DFT results

amorphous In-Ga-Zn oxide (In:Ga:Zn = 2:3:1), Ga atom (bonded to 5 O; 3.98 Å from the defect) at an O vacancy holding one H (charge +1; as H on metal; the missing O was bonded to 1 In, 1 Ga and 1 Zn; nearest metals In at 1.7 Å, Zn at 2.1 Å, Ga at 2.4 Å, In at 3.2 Å and In at 3.4 Å)
functional: r²SCAN
remark: such values missed their lab check; a learned potential made the glass; includes a lasting rearrangement of the glass; the sign means little, as η is near 1
C_Q (e²qQ/h) of ⁷¹Ga: -19.1 MHz
ηQ: 0.97

zinc-blende AlAs (F-43m), interstitial H, net spin 0 μB at charge +1 and 1 μB at charge 0
functional: HISS
remark: one charge is never the lowest (negative U); one vibration describes it poorly; from an extrapolated curve; such values missed their lab check
mean number of phonons emitted (Huang–Rhys factor) on relaxing in charge state 0 from the charge +1 geometry: 29

quartz (silicon(IV) oxide) (P3221), zirconium-copper pair (Zr_{Si}–Cu_{i}), charge +2, spin 1/2, about C1 symmetry, nucleus: O with 1 Si at 1.66 Å, 1 Cu at 1.88 Å and 1 Zr at 2.06 Å, 1.88 Å from the atom with the most spin
functional: HSE
integrated p spin density inside the atomic PAW sphere: 0.056 electrons

amorphous HfSiO4 network, reaction Si-O + HCl → Si-Cl + H-O of one molecule with one Si-O bond, one 1.62 Å bond taken as typical, in a 138° Si–O–Si linkage with 4 O on the attacked Si and 2 Si on the leaving-group O, once the product has formed
functional: r2SCAN+rVV10
remark: a learned potential made the glass; other bonds change too; the attacked bond doesn't fully break
Bader charge on Si at the site of attack: 3.19 e
Bader charge of the leaving oxygen: -1.49 e
q_Bader(Cl of the molecule): -0.76 e
q_Bader(transferred H): 0.67 e

Au on Si's site with added H near the interface of SiO2 on Si0.75Ge0.25(001) strained to Si, 3.6 Å deep in Si0.75Ge0.25, measured from interface 1
functional: HSE
remark: one site in one model
total spin moment in charge state 0: 0.00 μB

HfZrO4 (Pc), Ga on Hf's site next to a vacancy of O, polar orthorhombic phase, Hf and Zr in alternate (001) planes, charge +2, spin 1/2, on the O site with 2 Hf and 1 Zr at a mean 2.11 Å, about C1 symmetry, nucleus: Zr with 7 O at 2.02 to 2.32 Å, 2.32 Å from the atom with the most spin
functional: DD-PBE0 on HSE06 geometries
remark: the isotropic part is numerically unsure by about 3 MHz; the isotropic part lacks core polarization
isotropic ⁹¹Zr HFCC: 8.95 MHz

GeO2 on Ge(001), Ge atom (bonded to 1 H at 1.62 Å and 3 Ge at 2.44 Å; bonded to the added H; 3.9 Å into the Ge from the interface) at interstitial H (charge -1; 5.0 Å into the Ge from the interface) in a stack
functional: r2SCAN ΔSCF on HSE06 geometries
remark: atoms' shifts narrowly missed their lab check; one small model of the interface
binding-energy shift of the Ge 2p photoemission line from its mean position in the defect-free Ge interior: -0.43 eV

amorphous form of Ga2O3, H atom (neighbours Ga at 1.70 Å (which has 4 O), Ga at 1.71 Å (2 O); nearest O at 2.37 and 2.58 Å) at an O vacancy holding one H (charge 0; as H on metal; the missing O was bonded to 3 Ga; nearest metals Ga at 1.9 Å, Ga at 2.2 Å, Ga at 2.3 Å, Ga at 3.0 Å and Ga at 3.5 Å)
functional: LAK on r2SCAN geometries
remark: a learned potential made the glass; this form is never the stable one in HSE06
s-like net spin within the atom's PAW radius: 0.023 electrons

amorphous SnO2 network, reaction Sn-O + CH3OH → Sn-OCH3 + H-O of one molecule with one Sn-O bond, local geometry of one site picked for a low-energy final state: 2.09 Å bond from the attacked Sn (6 O ligands) to the leaving O (bound to 3 Sn, angles to the bond 106° and 124°)
functional: PBE0-D3(BJ) on r2SCAN+rVV10 geometries
remark: a learned potential made the glass; a higher saddle may lie on the way
theoretical band gap Eg at Γ for the transition structure: 3.12 eV

the reactant complex of the gas-phase ligand exchange CoCl2 + SiH(CH3)3 → CoHCl + SiCl(CH3)3, quartet
functional: ωB97X-D3(BJ)
S_rel (298 K, 1 bar, separated reactants as zero): -124.1 J/(mol K)
cobalt–silicon interatomic distance for the additional bond joining the reactants: 2.73 angstrom
Mayer bond order of the additional Co–Si bond between the two reactants: 0.24
Hirshfeld group charge Q of the atoms originating from the first reactant: -0.23 e
sum of atomic spin populations over the first reactant: 2.90

4H-carborundum (P63mc), phosphorus-vacancy pair (P_{Si}–Vac_{C}), C(k) and Si(k) sites, spin moment 0 μB in the +1 charge state and 1 μB in the 0 charge state, with the +1 state in a metastable geometry
functional: HSE
(+1/0) defect level above the top of the valence band: 2.07 eV
(+1/0) defect level below the bottom of the conduction band: 1.07 eV

(0001) surface of cobalt carrying 1.2 F per nm² on the terrace, etch step *CoF + *F → CoF2(g) (the Co is an adatom, and takes F from the terrace), 0.84 nm² slab cell
functional: rev-vdW-DF2//r2SCAN+rVV10
remark: not checked against measurements; the open-shell product is less sure; the product is barely a minimum
product desorption energy: 2.20 eV

MoSi2 (I4/mmm), free-standing 0.59 nm thick (101) film, 6 atomic layers, both faces Si-terminated and cut 0.99 Å above the next Mo layer, with 7.4 N atoms/nm² adsorbed in an ordered layer on the top face, 300 K, current along [1-1-1]
functional: PBEsol on rescaled r2SCAN geometries
remark: not checked against measurements; partly reconstructed from the ideal cut; functionals differ widely on its moments
width-normalized ballistic conductance: 3.47 G₀/nm
area-specific ballistic conductance G_bal/A: 0.455 ×10¹⁵ S/m²
bulk-normalized ballistic conductance per area: 2.92
(σ/τ)/(σ/τ)_bulk at equal constant τ: 1.49
ballistic conductance normalised by that of the bare film for the same transport direction: 0.767

reaction Rh(cyclo[CH2CH2CHCHCH2CHCHCH])(acac)* → Rh(acac)* + cyclo[CH2CH2CHCHCH2CHCHCH]* on Rh(100), acac: acetylacetonate
functional: harmonic transition-state theory on RPBE//rev-vdW-DF2
remark: only an estimate, as no saddle converged
200 °C forward rate constant, log10(k/s⁻¹): 0.8
300 °C forward rate constant, log10(k/s⁻¹): 3.1
400 °C forward rate constant, log10(k/s⁻¹): 4.7
log10 of the reverse reaction rate per site in s⁻¹ at unit coverages and 300 °C: -0.3

dissociation of SiH3CH3* into SiH2CH3* and H* on the Si-terminated C54 TiSi2(111) surface precovered with 17.6 Ti atoms/nm², slab cell with a surface area of 1.36 nm²
functional: optB88-vdW//rev-vdW-DF2
remark: the same calculation in rev-vdW-DF2 missed its lab check on clean surfaces' barriers; the program warned about an electronic state; an adsorbed state may be short-lived; it may split as it lands
activation barrier relative to the adsorbed reactant: 0.04 eV

non-crystalline SiOₓ of composition x = 1.75 (Si40O70 cell), reaction Si-Si + H2 → Si-H + H-Si of one molecule with one Si-Si bond, reacting bond 2.37 Å, picked for a low TS and a low product, attacked Si CN = 3 O + 1 Si, leaving Si CN = 3 O + 1 Si, angles to the bond 107°/110°/112°
functional: rev-vdW-DF2 on r2SCAN+rVV10 geometries
remark: the same calculation in r2SCAN+rVV10 missed its lab check on reaction energies; the glass is a bond-switching model
reaction energy relative to the gas-phase molecule and the pristine glass (negative = exothermic): 0.00 eV

clean AlAs(110) surface, neutral Mg atom on Al's site, in-plane supercell area 1.36 nm²
functional: rev-vdW-DF2//r2SCAN+rVV10
remark: r2SCAN+rVV10 missed its lab check; may include the trapping of the dopant's carrier
energy change on moving the atom from the sixth layer to the top layer: -0.42 eV
subsurface segregation energy from layer 6 to layer 2, negative if favored: 0.00 eV
segregation energy from the 6th to the 3rd atomic layer, negative if favorable: -0.02 eV
segregation energy to the 4th atomic layer from the 6th (negative = energetically favored): -0.01 eV

cubic elemental silicon (Fd-3m), 30° Shockley partial dislocation with an Ga interstitial, Burgers vector 1/6⟨112⟩, line along ⟨110⟩, glide plane (111), core structure: glide set, with its core atoms paired along the line, one defect per 15.4 Å of line
functional: r²SCAN
remark: not checked against measurements
charge transition level ε(+1/0) at the dislocation core, relative to the bulk VBM: 0.62 eV

amorphous In-Zn oxide (In:Zn = 2:1), H atom (neighbours In at 1.91 Å (which has 3 O), Zn at 1.99 Å (4 O), Zn at 2.07 Å (4 O); nearest O at 2.47 and 2.48 Å) at an O vacancy with one H 3.6 Å away (charge 0; as H on metal; the missing O was bonded to 3 In; the metals nearest to the vacant site are In at 2.0 Å, In at 2.0 Å, In at 2.7 Å, In at 3.4 Å and In at 3.5 Å)
functional: LAK on r2SCAN geometries
remark: a learned potential made the glass; it may ionize in a larger cell; this form is never the stable one in HSE06
s-like net spin within the atom's PAW radius: 0.011 electrons

4H-SiC(11-20)/SiO2 interface structure, C atom (bonded to 4 Si at 1.85 to 2.15 Å; 3.0 Å from the defect's centre; 3.8 Å into the 4H-SiC from the interface) at a C vacancy (charge -2; 6.9 Å into the 4H-SiC from the interface) in a stack
functional: PBEsol ΔSCF on HSE06 geometries
remark: atoms' shifts narrowly missed their lab check; one small model of the interface
EB(C 1s, with defect) − EB(C 1s, same atom without defect): -1.35 eV
initial-state term of ΔEB(C 1s) relative to the same atom in the defect-free model: -1.14 eV
final-state (screening) contribution to the C 1s binding energy shift relative to the same atom in the defect-free structure: -0.21 eV

HI* dissociation step to H* + I* on RhAl(110), Al/Rh termination, 4.9 I per nm² precoverage, slab cell with a surface area of 1.01 nm²
functional: r2SCAN+rVV10//rev-vdW-DF2
remark: the same calculation in rev-vdW-DF2 missed its lab check on clean surfaces' barriers; a lower path, on which other bonds change too, may exist; it binds differently on the clean surface; the clean surface's value is doubtful
coverage-induced shift of the transition-state energy from its clean-surface value, both relative to the gas phase: 0.81 eV

GaAs(110) (clean surface), C atom (in C2H5; bonded to 3 H and C) of reacted GaEt3 (split into C4H10Ga (on As) and C2H5 (on Ga)), 0.74 nm⁻² coverage
functional: PBEsol ΔSCF on r2SCAN+rVV10 geometries
remark: its lab check passed, but had no case like this; other products may be lower
C 1s BE (vs. E_vac of the adsorbate-free surface, one-point calibration to experiment): 289.28 eV

Pd_3 cluster on a 1T-HfS2 monolayer, lowest-energy structure found, unreacted with the surface
functional: GGA-PBEsol
remark: the same calculation in r2SCAN+rVV10 missed its lab check
energy gain per atom on clustering of isolated adatoms (positive if clustering is favourable): -0.26 eV
E_f/atom, referenced to the bulk metal: 0.66 eV
Eb = (E_slab + n E_atom − E_cluster/slab)/n: 3.78 eV

reaction Cu(hfac)* + H* → Cu* + Hhfac* on Al/Cu-terminated θ-CuAl2(101), Hhfac: hexafluoroacetylacetone (enol), hfac: hexafluoroacetylacetonate
functional: rev-vdW-DF2
remark: the saddle is only one stage's, and another may be higher; a lower path, on which other bonds change too, may exist; the barrier may be far too high, as the path may not begin at the reactant's lowest pose; DFT didn't follow the whole path
copper-carbon distance in the activated complex (bond being broken): 2.29 angstrom
O-H bond length in the transition state (forming bond): 1.38 angstrom
magnitude of the TS imaginary frequency with the slab atoms held fixed: 1316 cm⁻¹
net Bader charge of the adsorbate at the transition state: -3.17 e
zero-point vibrational energy correction to the forward reaction barrier: -0.07 eV